Computed values

When a (112̄0)-oriented surface of Zr₄SiC₂P in P6̄m2 (5.0-Å-thick slab) is calculated with GGA-PBEsol, the work function is 3.5 eV.
When a (100)-oriented surface of V₂Pt₃Pd in Cmmm (7.7-Å-thick slab) is calculated with GGA-PBEsol, the work function is 5.1 eV.
When a (100) film of Zr4PtCu (about 10 Å thick, with Ti for the outermost Zr) is calculated with HSE06, the work function is 3.6 eV.
We ran HSE12 on the (001) surface of Ta2Pd in Fmmm (12.8 Å film) and found that its work function is 4.6 eV.
We ran LDA on the (100) surface of CoNiSi4 in Pmmn (3.8 Å film) and found that its work function is 4.8 eV.
We ran HISS on a (100)-oriented surface of YFe₄Si₂ in P4₂/mnm (10.5-Å-thick slab) (remark: doubtful) and found that its work function is 4.4 eV.
When a (110)-oriented surface of Zr₂NbPd in P4/mmm (7.1-Å-thick slab) is calculated with r²SCAN+SOC, the work function is 4.1 eV.
When a (001)-oriented surface of Hf₆MnZn₅ in Immm (13.7-Å-thick slab) is calculated with GGA-PBEsol, the work function is 4.4 eV.
When a (001)-oriented surface of MoNi₂ in Cmcm (10.4-Å-thick slab) is calculated with r²SCAN, the work function is 5.0 eV.
When a (112̄0)-oriented surface of Ti₂CoNi₂Si₄ in P3m1 (7.7-Å-thick slab) is calculated with r²SCAN+rVV10, the work function is 4.5 eV.
We ran r²SCAN on a (110)-oriented surface of TiRh₈ in I4/mmm (11.4-Å-thick slab) and found that its work function is 4.8 eV.
When a (110)-oriented surface of Sr₂PdAg in P4/mmm (5.3-Å-thick slab) is calculated with HISS, the work function is 2.3 eV.
When a (11-20) film of BaPdAs (about 9 Å thick, with Pt for the outermost Pd) is calculated with vdW-DF2, the work function is 3.7 eV.
When a (110) film of La5CS4 (about 13 Å thick ({210} on the underlying cubic axes), with Gd for the outermost La) is calculated with r²SCAN, the work function is 2.5 eV.
We ran r²SCAN on a (010)-oriented surface of Ca₃Al₂Si₂ in Immm (4.5-Å-thick slab) and found that its work function is 2.9 eV.
When a (100)-oriented surface of TiNbMo₅ in Fmm2 (7.9-Å-thick slab) is calculated with r²SCAN+SOC, the work function is 3.8 eV.
When gallium replacing silicon (Ga_Si) in a sheet of SiS₂ (6.25% Ga doping) is calculated with r²SCAN, the work function is 6.6 eV.
When a (001)-oriented surface of YIr₄Ga₆ in I4̄2m (4.6-Å-thick slab) is calculated with MS0, the work function is 4.8 eV.
When a (110)-oriented surface of Zr₃NbN₃ in Cmcm (12.6-Å-thick slab) is calculated with GGA-PBEsol, the work function is 3.2 eV.
When a (101̄0)-oriented surface of ZrTaAlC in P6₃mc (5.5-Å-thick slab) is calculated with HSE06, the work function is 4.3 eV.
We ran rVV10 on a two-dimensional crystal of Bi₃Te₄ in R3̄m (thickness of 2 layers) and found that its work function is 4.5 eV.
When the (110) surface of SnPtGe in F-43m (4.4 Å film) is calculated with GGA-PBEsol, the work function is 4.5 eV.
When a (010)-oriented surface of AuAg₃ in C2/m (8.6-Å-thick slab) is calculated with LDA, the work function is 4.5 eV.
When the (001) surface of WInO4 in P21/c (8.0 Å film) is calculated with HSE06, the work function is 6.3 eV.
We ran r²SCAN on the (010) surface of Au3Ag4 in Immm (10.2 Å film) and found that its work function is 4.5 eV.
We ran r²SCAN on the (001) surface of LaPd4Ge2 in P42/mnm (7.9 Å film) and found that its work function is 3.9 eV.
We ran r²SCAN+rVV10 on a (110)-oriented surface of Ta₂Nb₂CrN₅ in I4mm (6.5-Å-thick slab) (remark: not the ground state; doubtful: the cell's symmetry or starting geometry may have kept it from a lower structure) and found that its work function is 2.8 eV.
When the (101) surface of Lu2BiO2 in I4/mmm (3.6 Å film) is calculated with HSEsol, the work function is 3.8 eV.
We ran LDA on a (100)-oriented surface of ScIrGa in Pnma (9.5-Å-thick slab) and found that its work function is 3.0 eV.
When the (110) surface of Zr5Ti4Ir4 in I4/m (22.4 Å film) is calculated with HSE06, the work function is 3.4 eV.
When a (110)-oriented surface of Rh₃Cu₇ in C2/m (10.5-Å-thick slab) is calculated with r²SCAN, the work function is 4.7 eV.
When the (001) surface of Cu2RhSe4 in P2/m (17.1 Å film) is calculated with GGA-PBEsol, the work function is 5.0 eV.